Calculated properties

Y3AlN in Pm-3m, (111) surface plane, outermost layer Y3Al, subsurface N
functional: r2SCAN
work function φ: 3.61 eV

TeO2 in C2/c, Cr on Te's site
functional: DD-RSH-CAM
transition level ε(+1/0) measured from the VBM: 0.02 eV
transition level ε(+1/0) measured down from the CBM: 4.66 eV
transition level ε(0/-1) measured from the VBM: 1.04 eV
transition level ε(0/-1) measured down from the CBM: 3.64 eV
transition level ε(-1/-3) measured from the VBM: 4.29 eV
transition level ε(-1/-3) measured down from the CBM: 0.39 eV

TiBO3 in C2/c, (111) surface plane, outermost layer O, subsurface TiBO, from the bulk band edges
functional: r²SCAN+U
ionization energy: 4.89 eV

TbCu4In in F-43m, (111) surface plane, outermost layer 3 Cu, subsurface Tb
functional: r2SCAN
work function φ: 4.91 eV

orthorhombic Ca2Ge, interstitial Li atom
functional: r²SCAN with HSE06 band edges
transition level ε(+1/0) measured from the VBM: 0.73 eV
transition level ε(+1/0) measured down from the CBM: 0.01 eV

alpha-quartz SiO2, pair made of the Si vacancy and an As substitutional on Si
functional: HSE06
remark: As_Si–v_Si(-5) can rearrange into a lower defect; the host may rearrange around As_Si–v_Si(-5); As_Si–v_Si(-5) may not be converged; v_Si(-4) may not be converged
complex binding energy (> 0 is attractive) for As_Si′ + V_Si′′′′ → (As_Si–V_Si)′′′′′: -0.90 eV

Ag2MgGeO4 in I-4, (100) surface plane, outermost layer O, subsurface O and Ag2MgGe
functional: r2SCAN
surface energy: 1.01 J/m²

Ni7Ge in Fm-3m, neutral Ni vacancy, site 24d at 0 0.25 0.25, Ni-rich
functional: r2SCAN
unrelaxed E_form: 1.39 eV
change in net magnetisation: -0.8 Bohr magnetons